Task: estimate the ωB97M-V/C-PCM//B3LYP-D4 result for the aqueous cleavage of the Ge-Ge bond of GeH2(OH)-GeH3 (a cluster model of germanium) by HF (3 further explicit waters, etchant at 1 mol/L, associative path) (remark: this method missed its lab check; in ωB97M-V/SMD it lies below a neighboring minimum, so is no barrier from that side).
Answer: Gibbs energy of the third transition state relative to the separated reactants (2 H transfers, 25 °C) 152.8 kJ/mol

Task: estimate the DFT-HSE06 result for an Ag dopant on a Pb site in PbZrO3 (Pbam, orthorhombic) (Wyckoff position 4h, coordinated by 8 O at 2.73 Å on average) (remark: less sure for a partly filled d or f shell; the host's gap is unsure).
Answer: transition level above valence band (+1/-1) 0.55 eV and transition level below conduction band (+1/-1) 3.34 eV

Task: estimate the r²SCAN ΔSCF result for an As dopant on an O site in bixbyite In2O3 (Ia-3, cubic) (charge +1, atom: As with 1 O at 1.88 Å and 3 In at 2.40 to 2.58 Å, part of the defect) (remark: such values missed their lab check).
Answer: core-level As 3d binding-energy shift (relative to As on In's site at charge +2) -3.59 eV, initial-state part of the As 3d shift (relative to As on In's site at charge +2) -3.51 eV and final-state (screening) part of the As 3d shift (relative to As on In's site at charge +2) -0.08 eV

Q: What does DFT-PBEsol give for P-for-Ru substitution at the CSL interface of RuAl(110) and 3C-SiC(111) (Si-terminated) (interfacial solute density of one atom per 1.64 nm², 13:20 surface cells in coincidence at 16.1°, SiC side strained by 0.8% and -1.3%) (remark: the same calculation in r2SCAN missed its lab check; an idealized interface, with no sites tried inside the SiC; includes a transfer of charge that parted faces wouldn't have)?
A: The Rice-Wang change in the work of separation per solute atom (negative if embrittling) (solute on the SiC fracture surface) is -1.73 eV.

Q: What does DFT-PBEsol give for Ta,N-codoped polar orthorhombic HfO2 (Pca2₁) with Ta on 3.12% of cation sites and N on 1.56% of anion sites (0 GPa, Hf31TaO63N quasirandom supercell, single configuration) (remark: not checked against measurements)?
A: The calculated band gap (counting any defect levels) is 3.62 eV.

Task: estimate the DFT-r2SCAN result for an Al vacancy defect in Al2Ti (Cmmm, orthorhombic) (in the setting with a < b) (remark: this method missed its lab check on diffusion in compounds).
Answer: migration barrier (along a) 1.11 eV, activation energy of diffusion, formation plus migration (along a, stoichiometric crystal at 300 °C) 2.91 eV, migration barrier (along b) 1.71 eV, activation energy of diffusion, formation plus migration (along b, stoichiometric crystal at 300 °C) 3.51 eV, migration barrier (along c) 1.11 eV and activation energy of diffusion, formation plus migration (along c, stoichiometric crystal at 300 °C) 2.91 eV

Task: estimate the RPBE//rev-vdW-DF2 result for the conversion of *cyclo[C(CH2CH3)(O)CHCHCHCH] to *EtCp and *O on the (111) facet of Rh.
Answer: activation barrier from the adsorbed reactant 0.55 eV

Task: estimate the r²SCAN+rVV10 result for S-site vacancy in a freestanding monolayer of the 1T polytype of ZrS2 (remark: a shallow level, mostly set by the cell's size; depends on the cell's size; such values missed their lab check).
Answer: transition level above valence band (+2/+1) 1.02 eV, transition level below conduction band (+2/+1) 0.51 eV, transition level relative to the vacuum level (+2/+1) -5.78 eV, transition level above valence band (+1/0) 1.34 eV, transition level below conduction band (+1/0) 0.20 eV and transition level relative to the vacuum level (+1/0) -5.46 eV

Q: What does r²SCAN+rVV10 give for the band of the C-H stretch of CH3 bonded to Ru and Si (the 3rd highest in wavenumber of 3 such; one mode per cell) at the reacting site before the step Cl* + SiMe3* → SiMe3Cl (earlier: SiMe3Cl dissociates at its bond to Cl) on bare Ru(0001) surface (1.0 nm² surface cell)?
A: The mean length of the stretching bonds is 1.129 Å and the Cartesian force constant between the bond's two atoms (along the bond) is 20.6 eV/Å².

Task: estimate the HSE06 band edges on the r²SCAN+rVV10 line-up result for a metal-ferroelectric-metal stack of (001)-oriented P4mm PbTiO3 and Pt(001) electrodes at zero bias (tFE = 17 cation layers, TiO2-terminated, film strain εxx = εyy = -1%, FCC Pt strained to the FE lattice, sharp interfaces, single domain) (remark: this method missed its lab check).
Answer: electron barrier (interface that the polarization points away from) 1.51 eV, electron barrier (interface that the polarization points toward) 1.47 eV, hole barrier (interface that the polarization points away from) 1.45 eV and hole barrier (interface that the polarization points toward) 1.50 eV

Q: What does HSE06 on r²SCAN geometries give for the nearest metal to an H on metal at interstitial H (charge -1) in amorphous In-Ga-Zn oxide (In:Ga:Zn = 2:1:2) (remark: such values missed their lab check; a learned potential made the glass; some sites include a lasting rearrangement of the glass; most sites probably have a lower form)?
A: The size of the quadrupole coupling C_Q of ⁶⁷Zn (mean over 9 sites where that is Zn) is 20.2 MHz, the size of the quadrupole coupling C_Q of ⁶⁷Zn (lowest of 9 sites where that is Zn) is 9.6 MHz, the size of the quadrupole coupling C_Q of ⁶⁷Zn (highest of 9 sites where that is Zn) is 39.5 MHz and the scatter (1σ) of the size of the quadrupole coupling C_Q of ⁶⁷Zn (over 9 sites where that is Zn) is 8.2 MHz.

Q: What does transition-state theory on RPBE//r²SCAN+rVV10 give for the etch step (*Ge)3GeH + NH3(g) → (*Ge)2GeH(NH2) + *GeH (NH3 breaking the Ge-Ge back bond) on H-covered Ge(111) with one adatom bound to each topmost Ge (cell area 1.25 nm²) (remark: r2SCAN+rVV10 missed its lab check on barriers)?
A: The log10 of the rate of crossing the barrier in s⁻¹ (from the gas at 1 Torr, per free site, 25 °C) is -37.2, the log10 of the rate of crossing the barrier in s⁻¹ (from the gas at 1 Torr, per free site, 250 °C) is -20.1 and the log10 of the rate of crossing the barrier in s⁻¹ (from the gas at 1 Torr, per free site, 600 °C) is -10.9.

Q: What does PBE0-D3(BJ)//ωB97X-D3(BJ) give for the silylation channel of the gas-phase Co(CH2CHCH2)(CO)3 + Si2H6 reaction leading to Co(SiH3)(CO)3 + SiH3CH2CHCH2 (remark: not checked against measurements; part of the path wasn't followed, so the barrier may be higher)?
A: The activation enthalpy at 298 K (from separated reactants, singlet path) is 79.5 kJ/mol.

Q: What does r²SCAN+rVV10 give for a freestanding (101)-oriented tetragonal Hf0.5Zr0.5O2 (P42/nmc) thin film with a thickness of 6 cation layers (indexed on a 3.6 × 3.6 × 5.2 Å cell, Hf and Zr in alternate planes, bare, doped with 2 Gd for Hf and 1 O vacancy per 45 Å² cell, dopants in the outermost cation layer) (remark: not checked against measurements; the doped film is only metastable)?
A: The mean effective coordination number of Gd is 6.6, the mean bond length of Gd is 2.355 Å, the mean Bader charge of Gd is 2.14 e, the shortest distance from Gd to Gd is 3.53 Å, the shortest distance from Gd to O vacancy is 4.06 Å and the mean change in the bond vectors far from the dopants is 0.02 Å.

Q: What does r²SCAN+rVV10 give for the reaction OH* + PhSH → SPh* + H2O (PhSH = benzenethiol) on amorphous HfO2 with 6.7×10¹⁴ OH/cm² (surface cell area 1.19 nm²) (remark: this method missed its lab check on barriers; an approximate top, which may be no true saddle; one patch of a glass that a learned potential made)?
A: The activation barrier (from the adsorbed state) is 0.09 eV and the transition-state energy (relative to the separated reactants) is -0.97 eV.

Task: estimate the DFT-PBEsol result for the band of the Si-H stretch of SiH3 bonded to O (the lower in wavenumber of 2 such; one mode per cell) at the reacting site before the step O-SiH3* + H2O → O-SiH2(OH)* + H2 (earlier: SiH3(NiPr2) binds at O-H and loses NiPr2 as HNiPr2) on α-cristobalite SiO2(101) with 4.9 single silanols per nm² (1.6 nm² cell).
Answer: mean length of the stretching bonds 1.507 Å

Q: What does HSE06 on r²SCAN geometries give for an O atom (bonded to 3 Ga; 3.59 Å from the defect) at interstitial H (charge +1; as a hydroxyl; nearest metals Ga at 2.6 Å, Zn at 2.6 Å, Ga at 2.6 Å, Ga at 2.9 Å and Ga at 3.3 Å) in amorphous multicomponent oxide with In, Ga and Zn cations in a mole ratio of 2:3:1 (remark: such values missed their lab check; a learned potential made the glass)?
A: The quadrupole coupling C_Q of ¹⁷O is 5.62 MHz.

Task: estimate the r²SCAN+rVV10 result for a 5-layer stack of BN in Ab Ca Ac Ba Ab stacking (sites lettered from the bottom, anions in capitals) (remark: not checked against measurements).
Answer: conduction band minimum relative to the vacuum above (at M) -1.348 eV, share of the conduction band minimum on layer 1 from the bottom 12 %, share of the conduction band minimum on layer 2 from the bottom 36 %, share of the conduction band minimum on layer 3 from the bottom 34 %, share of the conduction band minimum on layer 4 from the bottom 16 % and share of the conduction band minimum on layer 5 from the bottom 3 %

Task: estimate the HSE06 on r²SCAN geometries result for an In atom (bonded to 5 O; 3.32 Å from the defect) at an O vacancy holding one H (charge -1; as H on metal; the missing O was bonded to 2 In and 1 Ga; nearest metals Zn at 1.7 Å, In at 2.0 Å, In at 2.5 Å, Zn at 3.0 Å and Ga at 3.5 Å) in a-InGaZnO4 cooled at a rate of 270 × 10¹² K/s (remark: such values missed their lab check, which had only other elements; a learned potential made the glass; it may ionize in a larger cell; metals trap two of the electrons, and in HSE06 such forms are almost never as stable as charge +1).
Answer: quadrupole coupling C_Q of ¹¹⁵In 234 MHz

Q: What does r²SCAN+rVV10 give for an isolated Zr atom on unsupported graphene with a 21.8° tilt GB made up of five- and seven-membered rings (relaxed adsorption geometry) (remark: the spin state depends on the k-mesh)?
A: The Hirshfeld moment of Zr is 1.23 μB and the net spin moment is 2 μB.

Q: What does r²SCAN+rVV10//rev-vdW-DF2 give for adsorbed SiBr2 on Si-terminated tetragonal WSi2(112) (remark: the same calculation in rev-vdW-DF2 missed its lab check)?
A: The adsorption energy (negative if bound) is -2.68 eV and the formation energy (against HBr(g), SiH4(g) and H2(g)) is -2.62 eV.

Q: What does transition-state theory on HSE06-D3(BJ)//r²SCAN+rVV10 give for the etch step (*Si)2(*SiCl)Si• + CH3F(g) → (*Si)2(*SiCl)SiF + CH3(g) (the dangling bond taking F from CH3F) on (100) silicon with a 2×1 dimer reconstruction and every dimer atom singly Cl-terminated (cell area 1.18 nm²) (remark: this method missed its lab check on barriers; its electronic state is in doubt; semilocal DFT tends to lower or remove radicals' barriers)?
A: The log10 of the rate of crossing the barrier in s⁻¹ (from the gas at 1 Torr, per free site, 25 °C) is -6.1, the log10 of the rate of crossing the barrier in s⁻¹ (from the gas at 1 Torr, per free site, 250 °C) is -2.0, the log10 of the rate of crossing the barrier in s⁻¹ (from the gas at 1 Torr, per free site, 600 °C) is 0.5, the log10 of the rate constant of crossing the barrier in s⁻¹ (from the adsorbed state, 25 °C) is 0.2 and the log10 of the rate constant of crossing the barrier in s⁻¹ (from the adsorbed state, 250 °C) is 5.3.

Task: estimate the scalar-relativistic r²SCAN result for an isolated neutral Sc–Rh atom pair (putative electronic ground state).
Answer: highest occupied orbital energy (0.6 Å apart) -3.08 eV, highest occupied orbital energy (0.7 Å apart) -3.77 eV, highest occupied orbital energy (0.8 Å apart) -3.99 eV, highest occupied orbital energy (0.9 Å apart) -3.88 eV, highest occupied orbital energy (1 Å apart) -3.71 eV and highest occupied orbital energy (1.1 Å apart) -3.57 eV

Task: estimate the r²SCAN + a Boltzmann size-effect model result for PtIn2 (Fm-3m, cubic) (Fuchs–Sondheimer p = 0, no grain-boundary scattering, averaged over orientations) (remark: not checked against measurements; its bulk resistivity comes from a calculation that missed its lab check).
Answer: thin-film resistivity at 295 K (5 nm thick) 14.3 μΩ cm, thin-film resistivity at 295 K (10 nm thick) 10.2 μΩ cm, thin-film resistivity at 295 K (20 nm thick) 7.93 μΩ cm and thin-film resistivity at 295 K (50 nm thick) 6.51 μΩ cm